Calculated properties

SnZnS2 (space group No. 123)
functional: GGA-PBEsol
remark: doubtful: it includes the strain energy of another functional's geometry
ΔHf: -0.1 eV/atom

FeRhPtAl (space group Pmmm), at 1.5 GPa
functional: optB88-vdW
density of electronic states g(E) within roughly 0.2 eV on either side of the Fermi level: 0.798 states/eV per atom
mean magnitude of the group velocity on the Fermi surface: 2.815 10⁵ m/s
spin polarization P close to the Fermi level: -73.41 %
largest atomic spin magnetic moment: 3.009 Bohr magnetons